Within r2SCAN+D3(BJ), Al2S3 in C2/m (using the Ga2S3 cell parameters) is found to have a nearest-neighbor distance averaged over all atoms of 2.218 Å and an average nearest-neighbor distance at the 4-coordinate Al site of 2.261 Å.